DFT results

RhPd$_{2}$ in P$\bar{3}$m1 / r²SCAN / shear modulus 78 GPa / modulus of elasticity 205 GPa
Ta$_{2}$Sb$_{4}$O$_{11}$ in P$\bar{1}$ / r²SCAN / shear modulus 39 GPa / modulus of elasticity 95 GPa
Ga$_{4}$SbAs$_{3}$ in P$\bar{4}$3m / r²SCAN+rVV10 / shear modulus 43 GPa / modulus of elasticity 108 GPa
rhombohedral bismuth(III) selenide / r²SCAN / shear modulus 15 GPa / modulus of elasticity 36 GPa [experiment: Bi2Se3 (R-3m): Young's modulus = 70 GPa (360 nm film on c-plane sapphire, nanoindentation)]
HfMoN$_{2}$ in Pmmn / r²SCAN / shear modulus 207 GPa / modulus of elasticity 511 GPa
Li$_{3}$Mg$_{5}$PbBi$_{3}$ in R3m / r²SCAN / shear modulus 27 GPa / modulus of elasticity 65 GPa
Ru16SnSi15 in Fm-3m / r²SCAN / shear modulus 105 GPa / modulus of elasticity 280 GPa
Li$_{6}$TlPb in R$\bar{3}$m / r²SCAN+rVV10 / shear modulus 17 GPa / modulus of elasticity 43 GPa
Ga$_{7}$AlO$_{12}$ in P$\bar{1}$ / r²SCAN+rVV10 / shear modulus 84 GPa / modulus of elasticity 219 GPa
La$_{2}$Ir$_{3}$Sn$_{5}$ in Ibam / r²SCAN / shear modulus 40 GPa / modulus of elasticity 108 GPa
FeCu$_{3}$Al$_{6}$ in P3m1 / r²SCAN / shear modulus 83 GPa / modulus of elasticity 201 GPa
Nb$_{5}$Si$_{2}$As in I4/mcm / r²SCAN+rVV10 / shear modulus 124 GPa / modulus of elasticity 309 GPa
RbBa$_{2}$Cr$_{2}$F$_{11}$ in I4/mmm / r²SCAN+U / shear modulus 15 GPa / modulus of elasticity 40 GPa
Ti$_{8}$Si in C2/m / r²SCAN / shear modulus 36 GPa / modulus of elasticity 97 GPa
ThCu$_{2}$Si$_{2}$ in I4/mmm / r²SCAN / shear modulus 80 GPa / modulus of elasticity 202 GPa
V$_{8}$Co in I4/mmm / r²SCAN / shear modulus 51 GPa / modulus of elasticity 140 GPa
Sr9Pb3O2 in P-3m1 / r²SCAN / shear modulus 31 GPa / modulus of elasticity 73 GPa
Ti$_{3}$Ni$_{4}$Si$_{4}$ in Immm / r²SCAN / shear modulus 114 GPa / modulus of elasticity 284 GPa
LaRuSi$_{3}$ in I4mm / r²SCAN / shear modulus 66 GPa / modulus of elasticity 167 GPa
AcAl$_{3}$ in P6$_{3}$/mmc / r²SCAN / shear modulus 38 GPa / modulus of elasticity 95 GPa
SrPbO2 in P21/m / r²SCAN+rVV10 / shear modulus 19 GPa / modulus of elasticity 48 GPa
Pr$_{5}$Ge$_{2}$Te$_{2}$ in Cmce / r²SCAN+rVV10 / shear modulus 30 GPa / modulus of elasticity 75 GPa
In$_{2}$SbSe in I4$_{1}$/amd / r²SCAN / shear modulus 31 GPa / modulus of elasticity 78 GPa
Cd$_{2}$UO$_{5}$ in C2/c / r²SCAN / shear modulus 26 GPa / modulus of elasticity 71 GPa